{"compound": "ordered ZnS0.75Se0.25", "space_group": "P3m1", "system": "(11-20) slab, 9.6 Å film", "method": "PBEsol", "surface formation energy [J m-2]": 0.45}
{"compound": "Ni2La2I", "space_group": "P-6m2", "system": "(11-20) slab, 6.1 Å film", "method": "MACE-MPA-0 (machine-learned potential)", "surface formation energy [J m-2]": 0.70}